DFT results

compound & symmetry & case & functional & remark & surface energy γ [J m⁻²] \\
\hline
K₃EuV₂O₈ & P2₁/m & (100) facet & r²SCAN & may be polar & 0.61 \\